Computed values

Within r2SCAN+rVV10, wurtzite GaN alloyed with Ca and Ge at 16.7% and 16.7% of the cation sites, respectively (zero pressure, one Ga32Ca8Ge8N48 SQS, single-domain state) is found to have a clamped-ion piezoelectric constant e33 of -0.76 C/m², an internal-strain part of the piezoelectric constant e33 of 1.62 C/m² and a clamped-ion elastic constant C33 of 390 GPa.
wurtzite AlN with 16.7% La on the cation sublattice, the La atoms occupying only every other basal plane (Al40La8N48 supercell, cell relaxed to zero stress, no domain walls) was studied in r2SCAN+rVV10, where its clamped-ion piezoelectric constant e33 equals -0.62 C/m², its internal-strain part of the piezoelectric constant e33 equals 1.73 C/m² and its clamped-ion elastic constant C33 equals 409 GPa.
wurtzite AlN with Mg on 16.7% of the cation sites and Ti on 16.7% of the cation sites ((0001) film at +2% biaxial strain, one quasi-random Al32Mg8Ti8N48 cell, single domain) was studied in r2SCAN+rVV10, where its clamped-ion piezoelectric constant e33 equals -0.43 C/m², its internal-strain part of the piezoelectric constant e33 equals 3.05 C/m² and its clamped-ion elastic constant C33 equals 365 GPa.
polar orthorhombic (Pca21) ZrO2 with Be on 3.12% of the cation sites and compensating vacancies on 1.56% of the O sites ((111) thin film under +2% epitaxial strain, equal biaxial, one Zr31BeO63 SQS supercell, single-domain, Cartesian 1 along the longest lattice vector of the polar cell, 3 along +P with fluorite as the zero of polarization) was studied in r2SCAN+rVV10, where its clamped-ion piezoelectric constant e33 equals 0.57 C/m², its internal-strain part of the piezoelectric constant e33 equals -2.58 C/m² and its clamped-ion elastic constant C33 equals 418 GPa.
wurtzite AlN with Sb on 8.33% of the cation sites (stress-free, one quasi-random Al44Sb4N48 cell, single domain) was studied in r2SCAN+rVV10, where its clamped-ion piezoelectric constant e33 equals -0.52 C/m², its internal-strain part of the piezoelectric constant e33 equals 1.33 C/m² and its clamped-ion elastic constant C33 equals 423 GPa.
wurtzite AlN alloyed with Zn and V at 8.33% and 4.17% of the cation sites, respectively (zero pressure, one Al42Zn4V2N48 SQS, single-domain state) was studied in r2SCAN+rVV10, where its clamped-ion piezoelectric constant e33 equals -0.55 C/m², its internal-strain part of the piezoelectric constant e33 equals 1.96 C/m² and its clamped-ion elastic constant C33 equals 458 GPa.
wurtzite ZnO alloyed with Li and Sc at 16.7% and 16.7% of the cation sites, respectively (zero pressure, one Zn32Li8Sc8O48 SQS, single-domain state) was studied in r2SCAN+rVV10, where its clamped-ion piezoelectric constant e33 equals -0.46 C/m², its internal-strain part of the piezoelectric constant e33 equals 2.75 C/m² and its clamped-ion elastic constant C33 equals 266 GPa.
Within r2SCAN+rVV10, wurtzite GaN with Ca on 8.33% of the cation sites and Ta on 4.17% of the cation sites (stress-free, one quasi-random Ga42Ca4Ta2N48 cell, single domain) is found to have a clamped-ion piezoelectric constant e33 of -0.86 C/m², an internal-strain part of the piezoelectric constant e33 of 1.86 C/m² and a clamped-ion elastic constant C33 of 414 GPa.
Within r2SCAN+rVV10, wurtzite GaN with Zr on 6.25% of the cation sites and compensating vacancies on 2.08% of the cation sites (stress-free, one quasi-random Ga44Zr3N48 cell, single domain) is found to have a clamped-ion piezoelectric constant e33 of -0.88 C/m², an internal-strain part of the piezoelectric constant e33 of 1.82 C/m² and a clamped-ion elastic constant C33 of 438 GPa.
Within r2SCAN+rVV10, In-doped wurtzite AlN with In on 50% of cation sites (zero pressure, one Al24In24N48 SQS, single-domain state) is found to have a clamped-ion piezoelectric constant e33 of -0.66 C/m², an internal-strain part of the piezoelectric constant e33 of 1.98 C/m² and a clamped-ion elastic constant C33 of 392 GPa.
Within r2SCAN+rVV10, polar orthorhombic (Pca21) HfO2 with Ca on 6.25% of the cation sites and compensating vacancies on 3.12% of the O sites (no applied stress, random alloy modelled by one Hf30Ca2O62 SQS, single-domain, axis convention: 1 the longest axis, 3 parallel to P on the fluorite-referenced branch) is found to have a clamped-ion piezoelectric constant e33 of 0.53 C/m², an internal-strain part of the piezoelectric constant e33 of -1.72 C/m² and a clamped-ion elastic constant C33 of 432 GPa.
polar orthorhombic (Pca21) Hf0.5Zr0.5O2 with Ti on 6.25% of the cation sites ((111) film at -1% biaxial strain, one quasi-random Hf15Zr15Ti2O64 cell, single domain, axis 1 the long one and 3 along the polarization as counted from fluorite) was studied in r2SCAN+rVV10, where its clamped-ion piezoelectric constant e33 equals 0.66 C/m², its internal-strain part of the piezoelectric constant e33 equals -2.44 C/m² and its clamped-ion elastic constant C33 equals 449 GPa.
Within r2SCAN+rVV10, polar orthorhombic (Pca21) ZrO2 ((111) film, equibiaxial strain +2%, single domain, long axis labelled 1, polarization axis labelled 3 with its sense taken from the fluorite parent) is found to have a clamped-ion piezoelectric constant e33 of 0.65 C/m², an internal-strain part of the piezoelectric constant e33 of -2.27 C/m² and a clamped-ion elastic constant C33 of 410 GPa.
wurtzite AlN with Mg on 8.33% of the cation sites and Zr on 8.33% of the cation sites ((0001) film at 0% biaxial strain, one quasi-random Al40Mg4Zr4N48 cell, single domain) was studied in r2SCAN+rVV10, where its clamped-ion piezoelectric constant e33 equals -0.45 C/m², its internal-strain part of the piezoelectric constant e33 equals 2.37 C/m² and its clamped-ion elastic constant C33 equals 428 GPa.
polar orthorhombic (Pca21) Hf0.5Zr0.5O2 with Ca on 6.25% of the cation sites and compensating vacancies on 3.12% of the O sites ((001) film at 0% biaxial strain, one quasi-random Hf15Zr15Ca2O62 cell, single domain, axis 1 the long one and 3 along the polarization as counted from fluorite) was studied in r2SCAN+rVV10, where its clamped-ion piezoelectric constant e33 equals 0.55 C/m², its internal-strain part of the piezoelectric constant e33 equals -1.75 C/m² and its clamped-ion elastic constant C33 equals 420 GPa.
wurtzite Al0.75Sc0.25N:Hf with 6.25% cation-site substitution and 2.08% of cation sites vacant for charge compensation (film orientation (0001), -1% biaxial strain, single quasi-random Al32Sc12Hf3N48 supercell, mono-domain) was studied in r2SCAN+rVV10, where its clamped-ion piezoelectric constant e33 equals -0.48 C/m², its internal-strain part of the piezoelectric constant e33 equals 3.01 C/m² and its clamped-ion elastic constant C33 equals 392 GPa.
polar orthorhombic (Pca21) HfO2 with Mg on 6.25% of the cation sites and compensating vacancies on 3.12% of the O sites ((111) thin film under 0% epitaxial strain, equal biaxial, one Hf30Mg2O62 SQS supercell, single-domain, Cartesian 1 along the longest lattice vector of the polar cell, 3 along +P with fluorite as the zero of polarization) was studied in r2SCAN+rVV10, where its clamped-ion piezoelectric constant e33 equals 0.52 C/m², its internal-strain part of the piezoelectric constant e33 equals -1.48 C/m² and its clamped-ion elastic constant C33 equals 451 GPa.
wurtzite AlN with Be on 2.08% of the cation sites and O on 2.08% of the anion sites (stress-free, one quasi-random Al47BeN47O cell, single domain) was studied in r2SCAN+rVV10, where its clamped-ion piezoelectric constant e33 equals -0.43 C/m², its internal-strain part of the piezoelectric constant e33 equals 1.95 C/m² and its clamped-ion elastic constant C33 equals 473 GPa.
Within r2SCAN+rVV10, o-Hf0.5Zr0.5O2 (Pca2₁, polar) with 3.12% of O sites vacant and uncompensated ((111) thin film under 0% epitaxial strain, equal biaxial, one Hf16Zr16O62 SQS supercell, single-domain, Cartesian 1 along the longest lattice vector of the polar cell, 3 along +P with fluorite as the zero of polarization) is found to have a clamped-ion piezoelectric constant e33 of 0.65 C/m², an internal-strain part of the piezoelectric constant e33 of -2.49 C/m² and a clamped-ion elastic constant C33 of 420 GPa.
wurtzite GaN alloyed with Mg and Ta at 25% and 12.5% of the cation sites, respectively (zero pressure, one Ga30Mg12Ta6N48 SQS, single-domain state) was studied in r2SCAN+rVV10, where its clamped-ion piezoelectric constant e33 equals -0.76 C/m², its internal-strain part of the piezoelectric constant e33 equals 2.02 C/m² and its clamped-ion elastic constant C33 equals 397 GPa.
Within r2SCAN+rVV10, wurtzite AlN alloyed with Ca and Si at 8.33% and 8.33% of the cation sites, respectively (film orientation (0001), -1% biaxial strain, single quasi-random Al40Ca4Si4N48 supercell, mono-domain) is found to have a clamped-ion piezoelectric constant e33 of -0.49 C/m², an internal-strain part of the piezoelectric constant e33 of 1.81 C/m² and a clamped-ion elastic constant C33 of 468 GPa.
wurtzite BeO with Zn on 16.7% of the cation sites (stress-free, one quasi-random Be40Zn8O48 cell, single domain) was studied in r2SCAN+rVV10, where its clamped-ion piezoelectric constant e33 equals -0.59 C/m², its internal-strain part of the piezoelectric constant e33 equals 1.09 C/m² and its clamped-ion elastic constant C33 equals 478 GPa.
Be-doped wurtzite ZnO with Be on 50% of cation sites (zero pressure, one Zn24Be24O48 SQS, single-domain state) was studied in r2SCAN+rVV10 (remark: functionals disagree widely), where its clamped-ion piezoelectric constant e33 equals -0.62 C/m² and its internal-strain part of the piezoelectric constant e33 equals 1.32 C/m².
polar orthorhombic (Pca21) Hf0.5Zr0.5O2 with Cd on 3.12% of the cation sites and compensating vacancies on 1.56% of the O sites (no applied stress, random alloy modelled by one Zr16Hf15CdO63 SQS, single-domain, axis convention: 1 the longest axis, 3 parallel to P on the fluorite-referenced branch) was studied in r2SCAN+rVV10, where its clamped-ion piezoelectric constant e33 equals 0.61 C/m², its internal-strain part of the piezoelectric constant e33 equals -1.95 C/m² and its clamped-ion elastic constant C33 equals 428 GPa.
Within r2SCAN+rVV10, Lu-doped wurtzite AlN with Lu on 33.3% of cation sites (film orientation (0001), +1% biaxial strain, single quasi-random Al32Lu16N48 supercell, mono-domain) is found to have a clamped-ion piezoelectric constant e33 of -0.42 C/m², an internal-strain part of the piezoelectric constant e33 of 2.85 C/m² and a clamped-ion elastic constant C33 of 359 GPa.
In-doped wurtzite AlN with In on 16.7% of cation sites (film orientation (0001), -2% biaxial strain, single quasi-random Al40In8N48 supercell, mono-domain) was studied in r2SCAN+rVV10, where its clamped-ion piezoelectric constant e33 equals -0.61 C/m², its internal-strain part of the piezoelectric constant e33 equals 1.67 C/m² and its clamped-ion elastic constant C33 equals 490 GPa.
Within r2SCAN+rVV10, wurtzite AlN alloyed with Ca and Ti at 16.7% and 16.7% of the cation sites, respectively (film orientation (0001), 0% biaxial strain, single quasi-random Al32Ca8Ti8N48 supercell, mono-domain) is found to have a clamped-ion piezoelectric constant e33 of -0.59 C/m², an internal-strain part of the piezoelectric constant e33 of 2.08 C/m² and a clamped-ion elastic constant C33 of 376 GPa.
Within r2SCAN+rVV10, wurtzite AlN with B on 8.33% of the cation sites ((0001) film at -3% biaxial strain, one quasi-random Al44B4N48 cell, single domain) is found to have a clamped-ion piezoelectric constant e33 of -0.60 C/m², an internal-strain part of the piezoelectric constant e33 of 1.30 C/m² and a clamped-ion elastic constant C33 of 559 GPa.
La-doped wurtzite GaN with La on 8.33% of cation sites (film orientation (0001), +1% biaxial strain, single quasi-random Ga44La4N48 supercell, mono-domain) was studied in r2SCAN+rVV10, where its clamped-ion piezoelectric constant e33 equals -0.89 C/m², its internal-strain part of the piezoelectric constant e33 equals 1.93 C/m² and its clamped-ion elastic constant C33 equals 400 GPa.
polar orthorhombic (Pca21) HfO2 with Y on 6.25% of the cation sites and Nb on 6.25% of the cation sites (no applied stress, random alloy modelled by one Hf28Y2Nb2O64 SQS, single-domain, axis convention: 1 the longest axis, 3 parallel to P on the fluorite-referenced branch) was studied in r2SCAN+rVV10, where its clamped-ion piezoelectric constant e33 equals 0.63 C/m², its internal-strain part of the piezoelectric constant e33 equals -2.08 C/m² and its clamped-ion elastic constant C33 equals 448 GPa.
polar orthorhombic (Pca21) Hf0.5Zr0.5O2 with Fe on 12.5% of the cation sites and compensating vacancies on 3.12% of the O sites (stress-free, one quasi-random Hf14Zr14Fe4O62 cell, single domain, axis 1 the long one and 3 along the polarization as counted from fluorite) was studied in r2SCAN+rVV10, where its clamped-ion piezoelectric constant e33 equals 0.50 C/m², its internal-strain part of the piezoelectric constant e33 equals -1.87 C/m² and its clamped-ion elastic constant C33 equals 429 GPa.
Within r2SCAN+rVV10, polar orthorhombic (Pca21) ZrO2 with La on 6.25% of the cation sites and W on 3.12% of the cation sites (no applied stress, random alloy modelled by one Zr29La2WO64 SQS, single-domain, axis convention: 1 the longest axis, 3 parallel to P on the fluorite-referenced branch) is found to have a clamped-ion piezoelectric constant e33 of 0.65 C/m², an internal-strain part of the piezoelectric constant e33 of -2.64 C/m² and a clamped-ion elastic constant C33 of 415 GPa.